Simulation summary

According to LDA, rhombohedral Ge5Se2Te3 (R-3m, rhombohedral) (under an applied pressure of 2 GPa) (remark: doubtful: the gap is so narrow that the bands may be crossed or inverted) has a calculated VBM–CBM gap of 0.11 eV.
At the SevenNet-l3i5 (machine-learned potential) level, a sheet of MoSeTe shows an average in-plane Young's modulus Y2D of 57.15 N/m.
According to GFN1-xTB (tight binding), monoclinic AlIn3N4 (Pm, monoclinic) has a G_Hill of 31.94 GPa, an aggregate Young's modulus Y (VRH) of 84.63 GPa, a ν_VRH of 0.325, an empirical Vickers hardness estimate of 4.824 GPa, a longitudinal acoustic velocity (polycrystalline average) of 4.717 km/s and a S-wave velocity of the polycrystalline material of 2.403 km/s.
According to GFN1-xTB (tight binding), monoclinic C2Ge3Si3 (Cm, monoclinic) has an atomic volume of 16.9 Å³ per atom.
According to GGA-PBE, hexagonal InMg5 (P-62m, hexagonal) (ε_biax = +0.8% in the (0001) plane) has an atomic volume of 23.2 Å³ per atom.
According to HSE06@PBE, a 2D form of SnO (biaxial in-plane strain ε = +0.8%) has a calculated VBM–CBM gap of 3.28 eV.
According to WC, B2 CoGa (Pm-3m) (remark: without LO-TO splitting) has a highest Γ-point phonon frequency of 239 cm-1.
At the GGA-PBE level, orthorhombic Ti3ZrO8 (C222, orthorhombic) (-1.6% uniaxial deformation along [001]) shows a longest Ti–X distance (X = first-shell neighbor) of 2.089 Å and a mean transverse normal strain of 0.679 %.
According to HSE06@PBE, monoclinic SnMg2GeN4 (Pc, monoclinic) (ε_biax = -1% in the (001) plane) has a calculated VBM–CBM gap of 3.04 eV.
At the GGA-PBEsol level, orthorhombic TaAgCs2S4 (Fddd, orthorhombic) (+2% uniaxial deformation along [001]) shows a calculated VBM–CBM gap of 2.50 eV.
According to GGA-PBEsol, orthorhombic TiZrHf2O8 (Pmm2, orthorhombic) (ε_biax = +2% in the (001) plane) has a conduction-band effective mass of 1.17 m_0.
According to LDA, tetragonal Nb2ZrN3 (I4/mmm, tetragonal) has a N(E) within ~0.2 eV of EF of 0.386 states/eV per atom.
According to LDA, trigonal InAg (P3m1, trigonal) (+0.8% uniaxial deformation along [0001]) (remark: doubtful) has a N(E) within ~0.2 eV of EF of 0.333 states/eV per atom.
At the SevenNet-0 (machine-learned potential) level, monoclinic GeSiO4 (P2, monoclinic) shows an atomic volume of 13.9 Å³ per atom.
According to GGA-PBE, rhombohedral TiMoC2 (R-3m, rhombohedral) has an atomic volume of 10.2 Å³ per atom.
At the SevenNet-l3i5 (machine-learned potential) level, trigonal Cd2SeTe (P3m1, trigonal) (remark: without LO-TO splitting) shows a highest Γ-point phonon frequency of 164 cm-1.
At the PET-OMat-S (machine-learned potential) level, rhombohedral CoRu4 (R-3m, rhombohedral) (biaxially strained by +2.4% in the (0001) plane, cell otherwise fixed) shows a strain energy per atom of 28.80 meV atom⁻¹ and a mean biaxial stress (tension positive) of 13.64 GPa.
According to LDA, trigonal Ga3AuCo (P3m1, trigonal) (keeping the CoAuAl3 lattice) has a mean nearest-neighbour (NN) spacing of 2.433 Å and a Ga-site bond distance averaged over the first neighbor shell of 2.625 Å.
At the PW91 level, Sr2AgInO4 (P4/mmm) shows a hole effective mass mh* harmonically averaged over directions of 0.631 m_0.
According to WC, cubic Cr4NbTa (F-43m, cubic) (remark: doubtful: it includes the strain energy of another functional's geometry) has an E_form of -0.08 eV/atom.
At the r²SCAN level, rhombohedral NbScCS (R3m, rhombohedral) shows a N(E) within ~0.2 eV of EF of 0.274 states/eV per atom and an average Fermi velocity of 3.222 10⁵ m/s.
According to SevenNet-0 (machine-learned potential), hexagonal GaAu2Gd2As (P-6m2, hexagonal) (remark: without LO-TO splitting) has a highest Γ-point phonon frequency of 177 cm-1.
According to GGA-PBE, a sheet of GaTe has an electron affinity (EA) of 3.87 eV.
At the GGA-PBEsol level, 3C-SiC (F-43m) shows an E_form of -0.27 eV/atom. Experiment gives it a formation enthalpy of -65.3 kJ/mol (β, cubic, 298 K).
According to SevenNet-l3i5 (machine-learned potential), Sr2TiPbO6 (P4/mmm) has a G_Hill of 74.39 GPa, an aggregate Young's modulus Y (VRH) of 186.9 GPa, a single-crystal elastic constant C11 of 245.1 GPa, a single-crystal elastic constant C12 of 71.41 GPa, a single-crystal elastic constant C13 of 66.84 GPa and a single-crystal elastic constant C33 of 247.7 GPa.
At the PET-OMat-S (machine-learned potential) level, IrNi3Si4 (Pm) shows an atomic volume of 12.8 Å³ per atom.
At the HSEsol level, tetragonal SnSi4C5 (I-4m2, tetragonal) (under an applied pressure of 10 GPa) shows a calculated lowest direct bandgap of 1.984 eV.
At the MACE-MPA-0 (machine-learned potential) level, Lu2TiAlO6 (I4/m) shows an E_form of -3.32 eV/atom.
At the LDA level, a 2D form of CrCl3 (biaxial in-plane strain ε = +1.5%) shows an ionization potential (IP) of 6.60 eV.
According to SevenNet-l3i5 (machine-learned potential), cubic Pt2Si (Fm-3m, cubic) (remark: without LO-TO splitting) has a highest Γ-point phonon frequency of 280 cm-1.
According to TPSS, rhombohedral Au3Ba2Sb3O8 (R32, rhombohedral) has a N(E) within ~0.4 eV of EF of 0.371 states/eV per atom.
At the LDA level, hexagonal In2PBr (P-6m2, hexagonal) shows a softest optical mode frequency at q = 0 (negative if unstable) of -26.31 cm-1.